1. HCHO(ads) on Ti₅Si₃(0001) with Si/Ti termination: rev-vdW-DF2 (remark: the program warned about an electronic state) nearest-neighbour C_ads–Ti_surf distance 2.14 Å, nearest-neighbour O_ads–Ti_surf distance 2.04 Å, intra-adsorbate C–H bond length 1.10 Å, intra-adsorbate C–O bond length 1.45 Å